First-principles data

Crystal; System; Theory; Remark; Result
polar Pca2₁ HfO2 with cation-site fractions of 3.12% Ba and 6.25% Nb; zero pressure, one Hf29Nb2BaO64 SQS; r2SCAN+rVV10; -; "V per cation 33.49 Å^3; average polar anion displacement relative to the fluorite structure 0.291 angstrom"
vacancy-compensated Ti-doped zinc-blende Al0.75Sc0.25N (Ti on 18.8% and vacancies on 6.25% of cation sites); zero pressure, one Al24Sc12Ti9N48 SQS; r2SCAN+rVV10; -; V per cation 23.29 Å^3
HfO2 with the monoclinic P21/c structure, Al acceptors on 6.25% of the cation sublattice, O-site vacancies (1.56%) providing charge compensation; epitaxially strained to the (001) plane of the polar phase at -3% biaxial strain, in its own lowest-energy orientation, single Hf30Al2O63 SQS; r2SCAN+rVV10; -; "V per cation 32.69 Å^3; σ∥ (mean in-plane stress, tensile positive) -13.0 GPa"
Lu-doped zinc-blende AlN (41.7% of cations replaced); zero pressure, one Al28Lu20N48 SQS; r2SCAN+rVV10; -; V per cation 25.38 Å^3
P42/nmc tetragonal ZrO2, Sr on 6.25% of cation sites, compensating O vacancies on 3.12% of O sites; epitaxially strained to the (111) plane of the polar phase at -2% biaxial strain, in its own lowest-energy orientation, single Zr30Sr2O62 SQS; r2SCAN+rVV10; the tetragonal cell is distorted, and is tetragonal only on average; "V per cation 33.80 Å^3; σ∥ (mean in-plane stress, tensile positive) -2.8 GPa"
ZrO2:Ca (Pca2₁, 3.12% cation-site substitution, 1.56% of O sites vacant for charge balance); (001) film, εxx = εyy = +1%, single SQS cell (Zr31CaO63), lowest unconstrained switching pathway found, 32 f.u. switched; r2SCAN+rVV10; -; "volume per cation at the transition state 34.85 Å^3; theoretical bandgap (at the transition state) 3.9 eV"
HfO2:Gd (Pca2₁, 6.25% cation-site substitution, 1.56% of O sites vacant for charge balance); σ = 0, Hf30Gd2O63 SQS (one configuration), homogeneous P reversal through P4_2/nmc; r2SCAN+rVV10; "the tetragonal structure is distorted; 4f levels left out"; "volume per cation at the transition state 33.62 Å^3; theoretical bandgap (at the transition state) 4.3 eV"
ZrO2:Pb (Pca2₁, 3.12% cation-site substitution, 1.56% of O sites vacant for charge balance); no applied stress, Zr31PbO63 quasirandom supercell (one configuration), homogeneous reversal via polar-spacer layer interchange; r2SCAN+rVV10; -; "volume per cation at the transition state 34.25 Å^3; theoretical bandgap (at the transition state) 3.4 eV"
polar orthorhombic (Pca21) Hf0.5Zr0.5O2 with Ga on 6.25% of the cation sites and compensating vacancies on 1.56% of the O sites; (001) film at -1% biaxial strain, one quasi-random Hf15Zr15Ga2O63 cell, uniform polarization reversal through the tetragonal structure; r2SCAN+rVV10; -; "volume per cation at the transition state 32.95 Å^3; theoretical bandgap (at the transition state) 4.1 eV"
ZrO2 with the monoclinic P21/c structure, Y acceptors on 6.25% of the cation sublattice, O-site vacancies (1.56%) providing charge compensation; epitaxially strained to the (001) plane of the polar phase at 0% biaxial strain, in its own lowest-energy orientation, single Zr30Y2O63 SQS; r2SCAN+rVV10; -; "V per cation 35.20 Å^3; σ∥ (mean in-plane stress, tensile positive) -1.2 GPa"
polar orthorhombic (Pca21) ZrO2; (111) film at 0% biaxial strain; r2SCAN+rVV10; -; "V per cation 33.89 Å^3; average polar anion displacement relative to the fluorite structure 0.288 angstrom; σ∥ (mean in-plane stress, tensile positive) -0.1 GPa"
Cr-doped wurtzite AlN with Cr on 33.3% of cation sites; zero pressure, one Al32Cr16N48 SQS; r2SCAN+rVV10; -; "V per cation 21.34 Å^3; c/a ratio 1.538; internal parameter u averaged over the cell 0.3930; net spin magnetic moment of the simulation cell, parallel initial spins 48 μB"
Lu-doped zinc-blende Al0.83Sc0.17N (4.17% of cations replaced); zero pressure, one Al38Sc8Lu2N48 SQS; r2SCAN+rVV10; -; V per cation 22.46 Å^3
Hf0.5Zr0.5O2 with the monoclinic P21/c structure, Gd acceptors on 6.25% of the cation sublattice, O-site vacancies (1.56%) providing charge compensation; epitaxially strained to the (111) plane of the polar phase at +3% biaxial strain, in its own lowest-energy orientation, single Hf15Zr15Gd2O63 SQS; r2SCAN+rVV10; -; "V per cation 34.50 Å^3; σ∥ (mean in-plane stress, tensile positive) -0.1 GPa"
P21/c-HfO2; epitaxial constraint: polar phase (111), biaxial strain +2%, orientation chosen by lowest energy for this phase; r2SCAN+rVV10; -; "V per cation 33.14 Å^3; σ∥ (mean in-plane stress, tensile positive) -2.5 GPa"
ZrO2 with the monoclinic P21/c structure, La acceptors on 6.25% of the cation sublattice, O-site vacancies (1.56%) providing charge compensation; epitaxially strained to the (001) plane of the polar phase at +1% biaxial strain, in its own lowest-energy orientation, single Zr30La2O63 SQS; r2SCAN+rVV10; -; "V per cation 35.74 Å^3; σ∥ (mean in-plane stress, tensile positive) 3.0 GPa"
P42/nmc tetragonal HfO2, Y on 6.25% of cation sites, compensating O vacancies on 1.56% of O sites; epitaxially strained to the (111) plane of the polar phase at 0% biaxial strain, in its own lowest-energy orientation, single Hf30Y2O63 SQS; r2SCAN+rVV10; the tetragonal cell is distorted, and is tetragonal only on average; "V per cation 33.23 Å^3; σ∥ (mean in-plane stress, tensile positive) -0.6 GPa"
Si-doped m-Hf0.5Zr0.5O2 (P21/c), 6.25 cat% Si; epitaxially strained to the (111) plane of the polar phase at -3% biaxial strain, in its own lowest-energy orientation, single Hf15Zr15Si2O64 SQS; r2SCAN+rVV10; the monoclinic phase is strongly distorted; "V per cation 33.89 Å^3; σ∥ (mean in-plane stress, tensile positive) -4.0 GPa"
w-GaN:(Zn,O) with Zn substituting 2.08% of cations and O substituting 2.08% of anions; unstressed, one Ga47ZnN47O SQS, uniform polarity inversion across the flat-layer hexagonal state; r2SCAN+rVV10; -; "volume per cation at the transition state 22.23 Å^3; c/a ratio in the transition-state geometry 1.426; theoretical bandgap (at the transition state) 1.9 eV"
aluminum and tantalum co-doped Hf0.5Zr0.5O2, antipolar orthorhombic phase (Pbca), at 3.12% and 3.12% of cation sites, respectively; zero pressure, one Hf15Zr15AlTaO64 SQS; r2SCAN+rVV10; -; V per cation 32.96 Å^3
Hf0.5Zr0.5O2 in the polar orthorhombic Pca2_1 structure with La replacing 6.25% and Al replacing 6.25% of the cations, charge-balanced by vacancies on 3.12% of the O sites; zero pressure, one Hf14Zr14La2Al2O62 SQS; r2SCAN+rVV10; the polar phase is strongly distorted; "V per cation 33.94 Å^3; average polar anion displacement relative to the fluorite structure 0.178 angstrom"
Ce-doped Pbcn Hf0.25Zr0.75O2 (3.12 cat.% Ce); zero pressure, one Zr24Hf7CeO64 SQS; r2SCAN+rVV10; -; V per cation 36.73 Å^3
wurtzite GaN alloyed with Zn and Zr at 12.5% and 12.5% of the cation sites, respectively; stress-free, single Ga36Zn6Zr6N48 special quasirandom structure, lowest-barrier path found without constraints for polarization reversal in 48 formula units; r2SCAN+rVV10; -; "volume per cation at the transition state 24.24 Å^3; c/a ratio in the transition-state geometry 1.617; theoretical bandgap (at the transition state) 1.6 eV"
Lu-doped wurtzite AlN with Lu on 33.3% of cation sites; (0001) film, εxx = εyy = -2%, single SQS cell (Al32Lu16N48), lowest unconstrained switching pathway found, 48 f.u. switched; r2SCAN+rVV10; -; "volume per cation at the transition state 24.43 Å^3; c/a ratio in the transition-state geometry 1.651; theoretical bandgap (at the transition state) 3.3 eV"
antipolar orthorhombic (Pbca) HfO2 with Ce on 6.25% of the cation sites, with the dopants filling adjacent cation planes in turn, normal to the polar phase's c axis; stress-free, Hf30Ce2O64 cell; r2SCAN+rVV10; -; V per cation 33.38 Å^3
Si:HfO2 in the antipolar Pbca phase, 6.25 cation% Si; epitaxially strained to the (001) plane of the polar phase at +2% biaxial strain, in its own lowest-energy orientation, single Hf30Si2O64 SQS; r2SCAN+rVV10; -; "V per cation 33.52 Å^3; σ∥ (mean in-plane stress, tensile positive) 7.4 GPa"
HfO2:Ba (Pca2₁, 3.12% cation-site substitution, 1.56% of O sites vacant for charge balance); (001)-oriented film at +2% biaxial strain, single Hf31BaO63 special quasirandom structure; r2SCAN+rVV10; -; "V per cation 34.39 Å^3; average polar anion displacement relative to the fluorite structure 0.264 angstrom; σ∥ (mean in-plane stress, tensile positive) 8.0 GPa"
layered hexagonal (held flat) AlN with compensating vacancies on 2.08% of the cation sites and compensating vacancies on 2.08% of the N sites; stress-free, Al47N47 cell; r2SCAN+rVV10; -; "V per cation 19.46 Å^3; c/a ratio 1.253"
Ca:HfO2 in the antipolar Pbca phase, 9.38 cation% Ca, with compensating V_O on 4.69% of O sites; zero pressure, one Hf29Ca3O61 SQS; r2SCAN+rVV10; -; V per cation 33.43 Å^3
Pca2₁ Hf0.5Zr0.5O2:N (6.25% anion-site substitution, 3.12% of O sites vacant for charge compensation); no applied stress, Hf16Zr16O58N4 quasirandom supercell (one configuration), homogeneous reversal via polar-spacer layer interchange; r2SCAN+rVV10; -; "volume per cation at the transition state 33.71 Å^3; theoretical bandgap (at the transition state) 3.5 eV"
vacancy-compensated Ge-doped Al0.67Sc0.33N in the layered hexagonal phase, kept flat, with 6.25% Ge and 2.08% vacancies per cation site; zero pressure, one Al28Sc16Ge3N48 SQS; r2SCAN+rVV10; -; "V per cation 21.97 Å^3; c/a ratio 1.250"
Pca2₁ ZrO2:N (3.12% anion-site substitution, 1.56% of O sites vacant for charge compensation); (111)-oriented film, 0% biaxial strain, Zr32O61N2 supercell; r2SCAN+rVV10; -; "V per cation 34.04 Å^3; average polar anion displacement relative to the fluorite structure 0.273 angstrom; σ∥ (mean in-plane stress, tensile positive) 0.2 GPa"